Computed values

1. Ni$_6$InAs [P4/mmm, tetragonal]: r2SCAN interband ε$_2$ at 0.5 eV 46, interband ε$_2$ at 0.75 eV 76, interband ε$_2$ at 1 eV 71, interband ε$_2$ at 1.25 eV 62, interband ε$_2$ at 1.5 eV 48, interband ε$_2$ at 2 eV 20
2. Y$_3$PdAl$_3$Sn$_2$ [P-62m, hexagonal]: r2SCAN electric field gradient V$_{zz}$ at Al -1.67 ×10²¹ V/m², (V$_{xx}$ − V$_{yy}$)/V$_{zz}$ at the Al site 0.36, abs(C$_Q$) for Al 5.92 MHz, highest zero-field quadrupole resonance frequency of the Al nuclei 1.74 MHz, electric field gradient V$_{zz}$ at Sn -15.7 ×10²¹ V/m², (V$_{xx}$ − V$_{yy}$)/V$_{zz}$ at the Sn site 0.00
3. NiAlCrO$_4$ [P4$_1$, tetragonal]: r²SCAN+U shifted to the HSE06 gap direct absorption edge (α = 1 μm⁻¹) 4.01 eV, calculated onset energy in excess of the band gap E$_g$ 0.09 eV, direct absorption edge (α = 10 μm⁻¹) 4.34 eV, 589 nm absorption coefficient due to k-conserving transitions 0.00 per μm, photovoltaic efficiency limit of a 0.5 μm film from direct optical transitions 0.0 %
4. Mg$_2$Pt$_5$In [Pbam, orthorhombic]: r2SCAN bulk resistivity times mean free path along the axis where the product is largest 20.9 ×10⁻¹⁶ Ω m²
5. C$_6$H$_6$N$_4$ [P2$_1$/c, monoclinic]: r²SCAN+rVV10 shifted to the HSE06 gap n(0) 1.79, ε$_{inf}$ 3.20, refractive index at a wavelength of 589 nm 1.83, zero-frequency electronic birefringence Δn(0) 0.429, Δn at 589 nm 0.477, Abbe no. 23
6. Rb$_3$Pb$_4$F$_{12}$ [Im-3, cubic]: r2SCAN reflectance at 450 nm 5 %, reflectance at 550 nm 3 %, reflectance at 633 nm 2 %, reflectance at 650 nm 2 %
7. ZrCd [P4/nmm, tetragonal]: r2SCAN unscreened free-electron (Drude) plasma energy 4.58 eV, lowest principal unscreened plasma frequency 3.85 eV, energy of the lowest plasmon mode 12.87 eV, solar absorptance α$_s$ (opaque) 40 %, VLT (10 nm film) 19 %, spectral width of the indefinite-permittivity range 0.00 eV
8. MgCrO$_4$·5H$_2$O [P-1, triclinic]: r²SCAN+rVV10 bulk modulus B$_0$ 37 GPa